Simulation summary

r2SCAN+rVV10 gives NaPa2TaO8 [I-42m] a density of 8.85 g/cm³, an energy above competing phases of 75 meV/atom and a cohesive energy of 7.28 eV/atom. DFT-r2SCAN predicts that Zr5ZnSn3 [P63/mcm] has a density of 7.60 g/cm³, an energy above competing phases of -49 meV/atom, a cohesive energy of 5.06 eV/atom and a states at Fermi level of 0.67 per eV per atom. DFT-PBEsol predicts that Sr3Au4 [R-3] has a density of 9.67 g/cm³ and a states at Fermi level of 0.40 per eV per atom. DFT-r2SCAN gives Th2AsS [R-3m] a density of 9.38 g/cm³, an energy above competing phases of 1 meV/atom, a cohesive energy of 6.25 eV/atom and a states at Fermi level of 0.65 per eV per atom. DFT-PBE gives LiScZrRu [F-43m] a density of 5.75 g/cm³, an energy above competing phases of 11 meV/atom, a cohesive energy of 5.00 eV/atom and a states at Fermi level of 0.71 per eV per atom. Experiment gives GeS2 (orthorhombic, Fdd2) a density of 2.94 g/cm³ (single crystal). r2SCAN+D4 gives GeS2 [P42/nmc] a density of 3.39 g/cm³ and an energy above competing phases of 29 meV/atom. Experimentally, PbAl2O4 (P21) has a density of 5640 kg/m³. DFT-r2SCAN gives PbAl2O4 [Ama2] a density of 5.42 g/cm³, an energy above competing phases of 5 meV/atom and a cohesive energy of 5.77 eV/atom. r2SCAN+rVV10 predicts that Cs2GeSbAs [C2/m] has a density of 4.50 g/cm³, an energy above competing phases of 20 meV/atom and a cohesive energy of 2.81 eV/atom. r2SCAN+rVV10 gives Ca7Zn4Ga4 [P-43m] a density of 3.72 g/cm³, an energy above competing phases of 84 meV/atom, a cohesive energy of 2.63 eV/atom and a states at Fermi level of 0.17 per eV per atom. DFT-PBEsol gives Os2Au3GaAl2 [P4/mmm] a density of 15.25 g/cm³ and a states at Fermi level of 0.40 per eV per atom. DFT-HSE06 predicts that ZnWN2 [P63/mmc] has a density of 10.12 g/cm³. DFT-r2SCAN predicts that Li3AgH [P4/mmm] has a density of 3.25 g/cm³, a cohesive energy of 2.19 eV/atom and a states at Fermi level of 0.24 per eV per atom. Experimentally, Tl4GeS4 (monoclinic) has a density of 6.74 g/cm³ (directly measured density). r2SCAN+rVV10 gives Tl4GeS4 [Cc] a density of 6.88 g/cm³, an energy above competing phases of -25 meV/atom and a cohesive energy of 3.36 eV/atom. In experiments on GaSe (hexagonal), the density is 5.03 g/cm³ (300 K). r2SCAN+D4 predicts that GaSe [P-6m2] has a density of 5.01 g/cm³ and an energy above competing phases of -92 meV/atom. DFT-r2SCAN predicts that NbFeAs [F-43m] has a density of 8.18 g/cm³, an energy above competing phases of 79 meV/atom and a cohesive energy of 5.10 eV/atom. Experimentally, Li7Pb2 (hexagonal, P321) has a density of 4.53 g/cm³ (helium displacement densitometer). DFT-r2SCAN predicts that Li7Pb2 [P-3m1] has a density of 4.63 g/cm³, an energy above competing phases of -7 meV/atom, a cohesive energy of 2.23 eV/atom and a states at Fermi level of 0.22 per eV per atom. DFT-r2SCAN gives Sc3Tc [Fm-3m] a density of 4.93 g/cm³, an energy above competing phases of 170 meV/atom, a cohesive energy of 4.59 eV/atom and a states at Fermi level of 1.29 per eV per atom. Measurements on HgBr (I4/mmm) find a density of 7.51 g/cm³. optB86b-vdW predicts that HgBr [C2/m] has a density of 7.43 g/cm³. When UO3 (α) is measured, the density is 8.34 g/cm³ (293 K). r2SCAN+D4 predicts that UO3 [P63/mmc] has a density of 9.35 g/cm³ and an energy above competing phases of 47 meV/atom. DFT-r2SCAN gives HfTiN [Cmmm] a density of 9.64 g/cm³, an energy above competing phases of 19 meV/atom, a cohesive energy of 6.67 eV/atom and a states at Fermi level of 0.42 per eV per atom. DFT-r2SCAN predicts that Cs2KLuF6 [Fm-3m] has a density of 4.80 g/cm³, an energy above competing phases of -22 meV/atom and a cohesive energy of 4.77 eV/atom. DFT (LDA) gives TlTeO2F [Cm] a density of 7.46 g/cm³. Experimentally, CdI2 (phase not stated) has a cohesive energy of 126.4 kcal/mol (298 K). Experimentally, CdI2 (α (C6), P-3m1) has a density of 5.67 g/cm³. r2SCAN+rVV10 gives CdI2 [Pnma] a density of 5.64 g/cm³ and a cohesive energy of 2.09 eV/atom. r2SCAN+rVV10 predicts that ThPd2H [I4/mmm] has a density of 11.73 g/cm³, an energy above competing phases of 106 meV/atom, a cohesive energy of 5.11 eV/atom and a states at Fermi level of 0.46 per eV per atom.